crystal	case	functional	remark	nearest Ru neighbor distance of the P solute [Å]	nearest Ta neighbor distance of the P solute [Å]	nearest Al neighbor distance of the P solute [Å]	P solute charge from Bader analysis [e]	Voronoi volume of the P solute [Å3]
P occupying Al sites at the coincidence-lattice interface of RuAl(110) against Ta-terminated TaN(0001) (WC structure)	most stable site, solute coverage 1 atom per 1.51 nm², 6:10 coincidence cell, 24.7° rotation, TaN strained 1.6% and -0.5%	DFT-r2SCAN	an idealized interface, with no sites tried inside the TaN	2.26	2.51	2.84	-0.51	12.7